First-principles data

According to SOGGA, Li2ZnSiS2Te2 (space group No. 5) has a volume per atom of 22.5 A^3/atom.
According to PBEsol, Cd substituting for Ga in Nb2GaC MAX phase (space group P63/mmc) (1 in 8) has a density of states N(E) averaged over approximately EF ± 0.4 eV of 0.398 states/eV per atom.
In experiments on AlF3 (R-3c), the band gap is 11.0 eV (approximate value). At the evGW0@r2SCAN level, AlF3 (space group Pm-3m) shows a calculated maximum gap around the Fermi energy of 13.07 eV and a calculated HOMO-LUMO energy gap ΔEHL of 13.07 eV.
According to HSE06, the KScSe2(11-20) surface (space group No. 160) (t_film = 13.8 Å) has a valence band maximum below the vacuum level of 4.81 eV.
At the PBEsol level, a neutral F vacancy defect (11-fold site) in Pb4F7I (space group No. 63) (24-atom supercell) shows a net spin magnetisation per cell of 1 Bohr magnetons and a highest spin moment of any atom of 0.060 Bohr magnetons.
At the HSEsol level, the Cd3S2Se(010) surface (space group No. 9) (t_film = 3.6 Å) shows a conduction band minimum below the vacuum level of 3.50 eV.
According to r2SCAN+SOC, the (100) surface of TiRh2Si (space group I4/mmm) (5.9 Å film) has an electron work function of 4.29 eV.
According to r2SCAN+rVV10, the PbMn2Cl6(11-20) surface (space group No. 162) (t_film = 9.7 Å) has a valence band maximum below the vacuum level of 6.51 eV.
According to r2SCAN, a neutral Cu vacancy defect in LaCu4Al8 (space group No. 71) (26-atom supercell) has a density of states N(E) averaged over approximately EF ± 0.4 eV of 0.269 states/eV per atom.
At the MACE-MPA-0 (machine-learned potential) level, a neutral Sb antisite on the Sn site (6-fold site) in Ni3Sn2Sb2 (space group No. 1) (35-atom host supercell, chemical potentials taken from the elemental phases) shows a defect formation enthalpy ΔHf of 0.20 eV.
According to r2SCAN, LuY2Fe9 (space group No. 166) has a calculated band gap of 0.00 eV.
At the optPBE-vdW level, a neutral H interstitial defect in Mn6Ga5 (space group No. 194) (44-site supercell, μ_Ga at the Ga-rich limit) (remark: doubtful: it includes the strain energy of another functional's geometry) shows a defect formation enthalpy ΔHf of 0.29 eV.
At the HSE12s level, the Ir4CoAl5(110) surface (space group No. 123) (t_film = 4.2 Å) (remark: doubtful: it includes the strain energy of another functional's geometry) shows a γ_surf of 2.30 J/m^2.
At the PBEsol level, a neutral Ag vacancy defect in CaAg4P2 (space group No. 136) (28-atom supercell) shows a density of states N(E) averaged over approximately EF ± 0.4 eV of 0.201 states/eV per atom.
According to r2SCAN, the MoGe2O6(001) surface (space group No. 15) (t_film = 5.3 Å) has an average nearest-neighbor distance of 1.759 angstrom, a height difference between the highest and lowest nuclei in the film of 4.478 angstrom and a minimum interatomic distance of 1.717 angstrom.
At the DD-r2SCANH level, a neutral O vacancy (site 2 of 2) in LiFeTi2O6 (space group R3) (40-atom cell) (remark: not the ground state) shows a calculated HOMO-LUMO energy gap ΔEHL of 0.541 eV, a net spin magnetisation per cell of 18 Bohr magnetons and a highest spin moment of any atom of 4.133 Bohr magnetons.
At the PBEsol level, a Pb atom occupying a Sb lattice site in a sheet of GeSbTe3 (substitution level 1/8) shows a ΔE_sub of 0.09 eV.
According to TPSS, the CsInBr3(010) surface (space group No. 2) (t_film = 15.0 Å) (remark: doubtful: it includes the strain energy of another functional's geometry) has a γ_surf of 0.08 J/m^2.
At the vdW-DF3-opt1 level, an Al atom occupying a B lattice site in iridium monoboride (space group No. 194) (substitution level 1/16) (remark: doubtful: it includes the strain energy of another functional's geometry) shows a ΔE_sub of 0.79 eV.
At the PBEsol level, a neutral Cd vacancy defect in Mg2Cd2S3Se (space group No. 65) (32-atom supercell) shows a density of states N(E) averaged over approximately EF ± 0.4 eV of 0.345 states/eV per atom.
At the PBEsol level, the (010) surface of Rb2Au2SeTe (space group Amm2) (14.0 Å film) (remark: doubtful: the cells may differ in a second way, such as a distortion that only some of them made, so their differences needn't come from the stated change) shows a valence band maximum below the vacuum level of 4.51 eV.
At the PBEsol level, Pd6SnTe2 (space group No. 107) shows an E_form of -0.44 eV/atom.
According to mBEEF, a neutral Na vacancy defect in NaGeCl3 (space group No. 161) (30-atom host supercell, chemical potentials taken from the elemental phases) (remark: doubtful: it includes the strain energy of another functional's geometry) has a defect formation enthalpy ΔHf of 4.26 eV.
At the r2SCAN level, a Te atom occupying a Se lattice site (next to 3 Ba and 3 La) in BaLa2Se3 (space group No. 164) (substitution level 1/12) shows a lattice parameter a of 4.431 angstrom, a unit cell dimension c of 11.03 angstrom, an average bond length at the dopant site (6 nearest neighbors) of 3.295 angstrom and a relative variation of the volume per atom of 1.698 %.
According to HSE06, In2Ta2CO7 (space group No. 2) (short dopant–dopant distance) has a calculated maximum gap around the Fermi energy of 2.943 eV, a calculated HOMO-LUMO energy gap ΔEHL of 2.943 eV and a defect pairing energy (negative when pairing is favourable) of -5.425 eV.
According to LDA, Zr4RuAlC2 (space group No. 187) has a density of states N(E) averaged over approximately EF ± 0.2 eV of 0.627 states/eV per atom.
According to HSE06, a Nb atom occupying a U lattice site in UReB4 (space group No. 65) (substitution level 1/4) has a ΔE_sub of 1.59 eV.
According to vdW-DF3-opt2, the VMo4(0001) surface (space group No. 166) (t_film = 17.9 Å) has a density of states N(E) averaged over approximately EF ± 0.2 eV of 0.763 states/eV per atom.
When undoped BeO (wurtzite, P63mc) is measured, the band gap is 10.5 eV (approximate value). According to TPSS, a P atom occupying an O lattice site in α-beryllium oxide (with 2.78% phosphorus) has a calculated maximum gap around the Fermi energy of 4.349 eV and a calculated HOMO-LUMO energy gap ΔEHL of 0.000 eV.
At the HSE06 level, a sheet of WMoS2Te2 (space group Pm) (2 layers) shows a calculated Eg (direct) of 1.479 eV.
According to r2SCAN, a neutral P vacancy defect in MnNi5P (space group No. 123) (28-atom supercell) has a mean outward displacement of first-shell atoms from the defect site of -0.061 angstrom and a maximum displacement of a host atom from its unrelaxed position of 0.061 angstrom.
According to PBEsol, a Cd atom occupying a Pt lattice site in A15 V3Pt (substitution level 1/8) has a density of states N(E) averaged over approximately EF ± 0.4 eV of 1.214 states/eV per atom.